Computed values

We ran CCSD(T) with measured sublimation enthalpies and rev-vdW-DF2's formation energy of the solid on the reaction TiCl4(g) + 2 SiCl4(g) + 6 H2(g) → TiSi2(s) + 12 HCl(g) and found that its heat of reaction at 298 K (ΔH) is 8.23 eV.